Formula, Symmetry, Case, Theory, Remark, Surface energy per unit area [J m⁻²]
BaPdSiGe2, I4mm, "(100) surface, 6.8 Å film", MACE-MPA-0 (machine-learned potential), -, 0.61
GePbC, P-3m1, "(11-20) surface, 7.7 Å film", PET-MAD-S 1.6 (machine-learned potential), -, 0.95
CdZn3S4 (010) surface, Cm, t_film = 7.7 Å, r2SCAN+SOC, doubtful: it includes the strain energy of another functional's geometry, 0.44
HgCd2 (001) surface, I4/mmm, t_film = 8.7 Å, GGA-PBEsol, -, 0.76
B19 MoPt (110) surface, -, t_film = 7.0 Å, rMS-RPBEl, doubtful: it includes the strain energy of another functional's geometry, 2.95
Ta2MoFe (110) surface, Fm-3m, t_film = 6.6 Å, EAM (force field), -, 2.20
RbSrCl2Br (101) surface, P4/mbm, t_film = 7.0 Å, GGA-PBEsol, "doubtful: the cells may differ in a second way, such as a distortion that only some of them made, so their differences needn't come from the stated change", 0.18
MgPbS2, R-3m, "(11-20) surface, 3.9 Å film", DFT-LDA, doubtful: it includes the strain energy of another functional's geometry, 0.45
Fe6Ga, R-3m, "(0001) surface, 11.4 Å film", r²SCAN, -, 2.88
Cd2CuP2O8 (001) surface, P-1, t_film = 6.5 Å, TM, doubtful: it includes the strain energy of another functional's geometry, 0.47
MgZrZn2 (110) surface, Fm-3m, t_film = 20.7 Å, GAM, doubtful: it includes the strain energy of another functional's geometry, 1.40
Ca2MgSbBi (100) surface, Cmc2_1, t_film = 9.4 Å, r2SCAN+SOC, doubtful: it includes the strain energy of another functional's geometry, 0.81
Ga2V2O7 (010) surface, C2/m, t_film = 12.8 Å, r2SCAN+rVV10, -, 1.20
LaPtGe2 (001) surface, Cmcm, t_film = 8.8 Å, rev-vdW-DF2, doubtful: it includes the strain energy of another functional's geometry, 1.09
Hf2ZrCoCu2Al3 (010) surface, Amm2, t_film = 22.3 Å, HSE12s, doubtful: it includes the strain energy of another functional's geometry, 2.01
Ag2SnS2Se (100) surface, Cmc2_1, t_film = 18.3 Å, r2SCAN+D3(BJ), -, 0.33
Hf2S, P63/mmc, "(11-20) surface, 10.0 Å film", HSE, doubtful: it includes the strain energy of another functional's geometry, 1.98
Ti5Co6Cu (001) surface, Immm, t_film = 18.1 Å, BEEF-vdW, doubtful: it includes the strain energy of another functional's geometry, 2.12
PtPd2Ge4, R-3m, "(11-20) surface, 9.8 Å film", optB88-vdW, doubtful: it includes the strain energy of another functional's geometry, 1.04
Sc4Ag2CuAl (11-20) surface, R-3m, t_film = 9.5 Å, r²SCAN, -, 1.28
scheelite ZrGeO4 (101) surface, -, t_film = 8.8 Å, DFT-LDA, doubtful: it includes the strain energy of another functional's geometry, 2.04
TaNb4Ge3 (101) surface, I4/mcm, t_film = 9.1 Å, r2SCAN+D3(BJ), -, 2.38
RbMgAgTe2 (100) surface, I-4m2, t_film = 11.2 Å, SevenNet-0 (machine-learned potential), -, 0.27
BaRhGe3 (100) surface, I4mm, t_film = 4.5 Å, r²SCAN, -, 0.82